DFT results

Q: What does r²SCAN on HSE06 geometries give for the Va_{C}–Sn_{C} pair in C (Fd-3m, no. 227) (charge +1, spin 1/2, about C2h symmetry)?
A: The total spin population on the C atoms is 1.00 electrons and the total spin population on the Sn atoms is 0.00 electrons.

Task: estimate the DD-PBE0 on HSE06 geometries result for a H interstitial defect neighboring a vanadium dopant on a Si site in 4H-SiC (P6_3mc, no. 186) (4H polytype, charge 0, spin 1, on the quasi-cubic site of Si, about Cs symmetry).
Answer: total spin population on the C atoms 0.07 electrons, total spin population on the H atoms 0.09 electrons, total spin population on the Si atoms 0.12 electrons and total spin population on the V atoms 1.72 electrons